Calculated properties

| Compound | Space group | Case | Theory | Remark | Result |
|---|---|---|---|---|---|
| CoCu | P-6m2 | at 2 GPa | PBEsol | - | density 9.431 g/cm³; mean distance to the nearest neighbour 2.447 Å; shortest distance from Cu to another atom 2.447 Å |
| K2In2S3Te | C2 | - | PBEsol | - | density 3.534 g/cm³; mean distance to the nearest neighbour 2.656 Å; lattice constant a 11.55 Å; lattice constant b 7.241 Å; lattice constant c 7.427 Å; β of the conventional cell 126.5 ° |
| MnFe5Ga4 | P4/mmm | - | PBEsol | - | density 8.938 g/cm³; mean distance to the nearest neighbour 2.446 Å; lattice constant a 2.829 Å; lattice constant c 14.23 Å; mean distance from the Fe site to its first shell of neighbours 2.538 Å |
| InGeP | R3m | - | r²SCAN | doubtful | density 5.229 g/cm³; shortest distance from In to another atom 3.139 Å |
| Sr2SnSb2 | Immm | - | r²SCAN | - | density 5.435 g/cm³; mean distance to the nearest neighbour 3.232 Å; lattice constant a 4.602 Å; lattice constant b 7.413 Å; lattice constant c 9.626 Å; mean distance from the Sb site to its 9 nearest neighbours 3.358 Å |
| Zr2HfSn2Se10 | P3m1 | - | r2SCAN+rVV10 | - | density 5.931 g/cm³; mean distance to the nearest neighbour 2.696 Å; lattice constant a 3.797 Å; lattice constant c 31.12 Å; mean distance from the Hf site to its 6 nearest neighbours 2.677 Å |
| TiRuPtAl | I-4m2 | - | r²SCAN | - | density 10.73 g/cm³; mean distance to the nearest neighbour 2.664 Å; lattice constant a 4.135 Å; lattice constant c 6.718 Å; mean distance from the Ru site to its 12 nearest neighbours 2.750 Å |
| MoWCoNi2Si4 | C2 | C2 order with 100% unlike pairs | r²SCAN | - | density 7.549 g/cm³; mean distance to the nearest neighbour 2.331 Å; lattice constant a 6.685 Å; lattice constant b 12.16 Å; lattice constant c 6.688 Å; β of the conventional cell 113.1 ° |